Q: What does r²SCAN+D3(BJ) give for C₁₁H₁₅CuCl₂N₂O₂ [P1] (at 1 GPa)?
A: The directionally averaged hole effective mass (harmonic mean) is 3.343 m_0.

Task: estimate the PBEsol result for Ge3Sn2SiN8 [Pm] (remark: doubtful).
Answer: directionally averaged hole effective mass (harmonic mean) 4.298 m_0

Task: estimate the LDA result for SrAgPb [P6̄2m].
Answer: density of states within about 0.2 eV of the Fermi energy 0.448 states/eV per atom

Task: estimate the LAK result for Cs₃VO₄ [Imm2] (on the lattice of Cs3TaO4) (remark: doubtful).
Answer: directionally averaged hole effective mass (harmonic mean) 4.813 m_0

Task: estimate the HSE06+D3(BJ) result for C₁₀H₁₂N₂O₈S₂ [P1̄].
Answer: theoretical E_gap 5.10 eV

Q: What does r2SCAN give for WTiSn₂Te₈ [C2/m]?
A: The theoretical E_gap is 0.00 eV.

Q: What does r2SCAN give for PbTl₂MoWO₈ [R3m]?
A: The volume is 17.7 Å^3/atom.

Task: estimate the rVV10 result for ZrNbSe₂Te₂ [P3m1].
Answer: theoretical E_gap 0.00 eV